Calculated properties

At the HSE06 level, the (Mg_{In}–N_{O}) defect complex in bixbyite diindium trioxide (charge +2, spin 1, on the In site with 6 O at a mean 2.19 Å, about C1 symmetry, nucleus: In with 5 O at 2.09 to 2.19 Å and 1 N at 2.55 Å, 2.55 Å from the atom with the most spin) (remark: the isotropic part lacks core polarization) shows a smallest-magnitude principal component of the indium-115 hyperfine interaction of -10.1 MHz, a ¹¹⁵In A-tensor principal component (middle in magnitude) of -27.3 MHz and a largest-magnitude principal value of the ¹¹⁵In hyperfine tensor of -28.5 MHz.
According to HSE06, the point defect Ga_{P} in indium monophosphide (InP) (charge 0, spin 1, about C3v symmetry, nucleus: In with 4 P at 2.56 Å, 6.46 Å from the atom with the most spin, mean of 6 alike) (remark: the ground state is unsure; the isotropic part lacks core polarization) has a smallest-magnitude principal component of the indium-115 hyperfine interaction of 15.3 MHz, a ¹¹⁵In A-tensor principal component (middle in magnitude) of 15.9 MHz and a largest-magnitude principal value of the ¹¹⁵In hyperfine tensor of 26.9 MHz.
At the HSE06 level, the (In_{Hf}–Hᵢ) defect complex in baddeleyite-type hafnium(IV) oxide (charge +1, spin 1/2, about C1 symmetry, nucleus: In with 6 O at 2.07 to 2.33 Å, part of the defect, 2.51 Å from the atom with the most spin) (remark: the isotropic part lacks core polarization) shows a smallest-magnitude principal component of the indium-115 hyperfine interaction of -115 MHz, a ¹¹⁵In A-tensor principal component (middle in magnitude) of -122 MHz and a largest-magnitude principal value of the ¹¹⁵In hyperfine tensor of -123 MHz.
According to HSE06, the (Au_{Si}–In_{Si}) defect complex in elemental silicon (Si) (charge +1, spin 1/2, about Cs symmetry, nucleus: In with 3 Si at 2.54 to 2.55 Å and 1 Au at 2.73 Å, part of the defect, 4.03 Å from the atom with the most spin) (remark: the isotropic part lacks core polarization) has a smallest-magnitude principal component of the indium-115 hyperfine interaction of -43.4 MHz, a ¹¹⁵In A-tensor principal component (middle in magnitude) of -78.5 MHz and a largest-magnitude principal value of the ¹¹⁵In hyperfine tensor of -83.6 MHz.